DFT results

| compound | space group | system | method | remark | result |
|---|---|---|---|---|---|
| cubic TiC | Fm-3m | solute In atoms, chemical-potential range limited by precipitation of the pure elements or by vacancies forming spontaneously, without other compounds as competing phases | RPBE on r2SCAN geometries | the same calculation in r2SCAN missed its lab check | equilibrium activation energy of diffusion by C vacancies, from its most stable site (Ti-rich) 2.73 eV; equilibrium activation energy of diffusion by C vacancies, from its most stable site (C-rich) 4.20 eV |
| hexagonal MoC | P-6m2 | solute Ir atoms, chemical-potential range limited by precipitation of the pure elements or by vacancies forming spontaneously, without other compounds as competing phases | DFT (r2SCAN) | this method missed its lab check; may not be converged with the cell's size; this route is in doubt | equilibrium activation energy of diffusion by C vacancies, from its most stable site (Mo-rich) 8.53 eV; equilibrium activation energy of diffusion by C vacancies, from its most stable site (C-rich) 9.81 eV |